Computed values

crystal & space group & functional & photon energy hν at the 1 per micron onset of direct absorption [eV] & calculated excess of the optical onset over the energy gap [eV] & photon energy hν at the 10 per micron onset of direct absorption [eV] & linear absorption coefficient (direct transitions, 589 nm) [per μm] & maximum theoretical PV efficiency for a 0.5-micrometer-thick absorber (direct absorption only) [%] \\
\hline
C$_{10}$H$_{12}$N$_8$O$_4$ & C2/c, monoclinic & r²SCAN+rVV10 shifted to the HSE06 gap & 2.92 & 0.01 & 3.30 & 0.00 & 5.4 \\
C12H14Cl2 & P21/c & r²SCAN+rVV10 shifted to the HSE06 gap & 3.06 & 0.14 & 3.14 & 0.00 & 3.7 \\
AcH$_2$Br & P-3m1, trigonal & r²SCAN+rVV10 shifted to the HSE06 gap & 4.31 & 0.61 & 4.34 & 0.00 & 0.0 \\
C$_8$H$_{19}$N$_2$O$_2$PS$_2$ & P-1, triclinic & r²SCAN+rVV10 shifted to the HSE06 gap & 5.00 & 0.07 & 5.07 & 0.00 & 0.0 \\
Ca7Ge2NbN9 & P21/m & r²SCAN shifted to the HSE06 gap & 3.40 & 0.02 & 4.02 & 0.00 & 1.6 \\
TlCd$_2$F$_5$ & Cmcm, orthorhombic & r²SCAN shifted to the HSE06 gap & 5.06 & 0.74 & 5.22 & 0.00 & 0.0 \\
Bi$_5$TiNbWO$_{15}$ & C2, monoclinic & r²SCAN shifted to the HSE06 gap & 3.97 & 0.86 & 4.58 & 0.00 & 0.3 \\
Li$_6$HfTi$_2$N$_6$ & P-3, trigonal & r²SCAN shifted to the HSE06 gap & 3.35 & 0.73 & 3.36 & 0.00 & 1.5 \\
orthorhombic potassium niobate & - & r²SCAN shifted to the HSE06 gap & 4.40 & 0.98 & 4.59 & 0.00 & 0.0 \\
Tl$_4$Ni$_7$(PO$_4$)$_6$ & Cm, monoclinic & r²SCAN+U shifted to the HSE06 gap & 4.33 & 0.09 & 4.90 & 0.00 & 0.0 \\
SrMg(CO3)2 & R-3 & r²SCAN shifted to the HSE06 gap & 7.55 & 0.49 & 7.75 & 0.00 & 0.0 \\
Na$_4$BeH$_6$ & Cc, monoclinic & r²SCAN shifted to the HSE06 gap & 5.52 & 0.13 & 5.66 & 0.00 & 0.0 \\
Cs$_2$RbTlO$_3$ & C2/m, monoclinic & r²SCAN+rVV10 shifted to the HSE06 gap & 3.10 & 0.09 & 3.53 & 0.00 & 3.4 \\
CsNaZnH$_4$ & P2$_1$/m, monoclinic & r²SCAN shifted to the HSE06 gap & 5.22 & 0.20 & 5.39 & 0.00 & 0.0 \\
aluminum monoxycarbide & I-42d, tetragonal & r²SCAN shifted to the HSE06 gap & 3.34 & 0.50 & 4.33 & 0.00 & 1.6 \\
TlHIF$_7$ & P-1, triclinic & r²SCAN shifted to the HSE06 gap + spin-orbit coupling & 5.45 & 0.02 & 5.61 & 0.00 & 0.0 \\
NaAsTeO$_5$ & P-1, triclinic & r²SCAN shifted to the HSE06 gap & 4.81 & 0.17 & 5.01 & 0.00 & 0.0 \\
Sr$_2$CaMoN$_4$ & Pmn2$_1$, orthorhombic & r²SCAN shifted to the HSE06 gap & 3.36 & 0.24 & 3.82 & 0.00 & 1.8 \\
Bi$_3$ScO$_6$ & P2$_1$/c, monoclinic & r²SCAN shifted to the HSE06 gap + spin-orbit coupling & 3.26 & 0.29 & 3.51 & 0.00 & 2.6 \\
RbBi$_2$(SeO$_3$)F$_5$ & P2$_1$/c, monoclinic & r²SCAN shifted to the HSE06 gap & 4.90 & 0.10 & 5.36 & 0.00 & 0.0 \\
Rb$_2$KTl$_3$F$_6$ & C2/m, monoclinic & r²SCAN shifted to the HSE06 gap & 4.71 & 0.06 & 4.89 & 0.00 & 0.0 \\
C$_{14}$H$_{20}$Cl$_4$N$_2$O$_4$U & P-1, triclinic & r²SCAN+rVV10 shifted to the HSE06 gap & 4.24 & 0.21 & 4.89 & 0.00 & 0.0 \\
Cs$_6$HBr$_2$Cl$_3$ & C2/m, monoclinic & r²SCAN+rVV10 shifted to the HSE06 gap & 4.50 & 0.30 & 4.97 & 0.00 & 0.0 \\
TlCd$_2$InF$_8$ & P2/m, monoclinic & r²SCAN shifted to the HSE06 gap & 4.08 & 0.78 & 4.29 & 0.00 & 0.0 \\
KCu2F5 & C2/c & r²SCAN shifted to the HSE06 gap & 4.61 & 0.04 & 4.70 & 0.00 & 0.0 \\
Cs$_2$LiCuH$_4$ & Fddd, orthorhombic & r²SCAN shifted to the HSE06 gap & 3.08 & 0.03 & 3.89 & 0.00 & 3.5 \\
YBi7Ti6O24 & P1 & r²SCAN shifted to the HSE06 gap + spin-orbit coupling & 4.07 & 0.52 & 4.37 & 0.00 & 0.0 \\
ZnV$_3$O$_7$ & Pnma, orthorhombic & r²SCAN+U shifted to the HSE06 gap & 3.41 & 0.05 & 3.98 & 0.00 & 1.7 \\
Na2LiIrCl6 & R3 & r²SCAN shifted to the HSE06 gap & 3.91 & 0.04 & 4.03 & 0.00 & 0.1 \\
Ce$_2$O(CN$_2$)$_2$ & C2/c, monoclinic & r²SCAN shifted to the HSE06 gap & 3.68 & 0.05 & 6.24 & 0.00 & 0.6 \\
C12H18ClIrO & P-1 & r²SCAN+rVV10 shifted to the HSE06 gap & 4.06 & 0.07 & 4.78 & 0.00 & 0.0 \\
CaAg$_2$GeF$_8$ & P2/m, monoclinic & r²SCAN shifted to the HSE06 gap & 4.50 & 0.82 & 6.91 & 0.00 & 0.0 \\